DFT results

PBEsol on r2SCAN+rVV10 geometries predicts that a free-standing (101) slab of tetragonal (P42/nmc) ZrO2 with 5 cation layers (indexed on a 3.6 × 3.6 × 5.2 Å cell, with 2 × (O replaced by NH) on each face per 45 Å² cell) (remark: not checked against measurements) has a surface energy (mean of both faces, relative to the crystal and free NH3 and H2O at 0 K) of 1.87 J/m2, a relative energy ΔE with the bulk m-phase (P21/c) and isolated NH3 and H2O at 0 K as reference states of 610.1 meV per cation, a parent bulk phase energy with the monoclinic (P21/c) bulk set to zero of 78.7 meV per cation and a ΔE_rxn of the bare slab with NH3, evolving H2O, per O exchanged for NH (negative if exothermic) of 0.967 eV.

one-shot HSE06 on r2SCAN+rVV10 orbitals and geometries predicts that an unsupported (100) nanosheet comprising 6 cationic layers of m-Hf0.5Zr0.5O2 (P21/c) (Hf and Zr in alternate planes, at +3% biaxial strain, bare) (remark: not checked against measurements) has a surface energy (mean of both faces, relative to the equally strained crystal) of 1.60 J/m2, a ΔE vs. unstrained bulk m-phase (P21/c) of 561.7 meV per cation and an energy of the corresponding bulk at the same strain with respect to unstrained monoclinic (P21/c) bulk of 76.8 meV per cation.

r2SCAN on r2SCAN+rVV10 geometries predicts that a free-standing (110) slab of tetragonal (P42/nmc) HfO2 with 6 cation layers (indexed on a 3.6 × 3.6 × 5.2 Å cell, with 1 HF taken up on each face per 26 Å² cell) (remark: not checked against measurements; it may have no barrier to the lower form; only metastable) has a surface energy (mean of both faces, relative to the crystal and free HF at 0 K) of 0.50 J/m2 and an energy with respect to the bulk monoclinic (P21/c) phase and isolated HF at 0 K of 282.5 meV per cation.